Simulation summary

r²SCAN run on Co at the Σ5 (210)[001] symmetric tilt grain boundary in fcc Ir, substituting for Ir 3.7 Å from the boundary plane, one solute atom per 0.83 nm² (remark: this method missed its lab check) finished: E_seg relative to a substitutional site in bulk Ir (negative if bound) = -0.11 eV